DFT results

Formula; Symmetry; Method; Remark; Result
Sr2AlSn5; P4/mmm; r2SCAN, for the best-conducting or the mean polarisation; -; lowest plasmon excitation energy (polarization-averaged or polarized along the best-conducting direction) 13.05 eV
Mg2Cu; Fddd; r2SCAN+rVV10; -; "volumetric mass density 3.53 g/cm³; decomposition energy ΔE_d (compound minus competing phases) -24 meV/atom; atomisation energy per atom 2.67 eV atom⁻¹; Fermi-level density of states 0.28 per eV per atom"
tetragonal RbAgF3; I4/mcm, no. 140; isotropic Eliashberg theory in PBEsol; -; isotropic Eliashberg T_c 0.5 K
orthorhombic W2MoB4; Immm, no. 71; the learned potential PET-MAD, at its own relaxed structure and not DFT's; -; "equilibrium volume predicted by a machine-learned interatomic potential 9.66 Å³ per atom; MLIP formation energy (MLIP-relaxed structures) -0.351 eV atom⁻¹; energy relative to competing phases from a machine-learning potential at its own optimized geometries 103 meV/atom"
cubic AcCoO3; Pm-3m, no. 221; r2SCAN meta-GGA; -; formation energy from the elements -2.52 eV atom⁻¹
KLiBe2F6; I41/a; r2SCAN+rVV10; -; "volumetric mass density 2.31 g/cm³; decomposition energy ΔE_d (compound minus competing phases) 12 meV/atom; atomisation energy per atom 4.96 eV atom⁻¹"
monoclinic Cs4MgIBr5; Cc, no. 9; r2SCAN meta-GGA; -; atomic volume 42.6 Å³ per atom
CaNiAs; P-6m2; r2SCAN meta-GGA; -; formation energy from the elements -0.91 eV atom⁻¹
KCl3·2H2O; P-1; HSE06 hybrid DFT; -; computed band-gap energy 3.43 eV
orthorhombic tantalum oxide phosphate (TaO(PO4)); Ama2, no. 40; r2SCAN, for one domain at 0 K; -; abs(d_33) 26.5 pC/N
rhombohedral LiMgH3; R3c, no. 161; r2SCAN meta-GGA; without LO-TO splitting; highest Γ-point phonon frequency 1430 cm-1
NaAl2Si2; P-3m1; r2SCAN+rVV10; -; magnetic moment 0.00 μB per atom
LiPd2H; R-3m; r2SCAN meta-GGA; -; atomic volume 11.4 Å³ per atom
chalcopyrite zinc silicon diarsenide; -; r2SCAN+rVV10; without LO-TO splitting; highest Γ-point phonon frequency 400 cm-1
alpha-anhydrous cadmium sulfate; Pmn21, no. 31; r2SCAN meta-GGA; -; electronic dielectric permittivity ε_el (r2SCAN meta-GGA) 2.99
trigonal Ra3Au; P-3m1, no. 164; isotropic Eliashberg theory in PBEsol; -; isotropic Eliashberg T_c 0.0 K